First-principles data

Formula; Symmetry; System; Method; Energy of substitution [eV]
Zr3Pt4; R-3, no. 148; Co incorporated on the Pt sublattice (site 1 of 3), on 1 of 16 sublattice sites; DFT-PBEsol; 1.22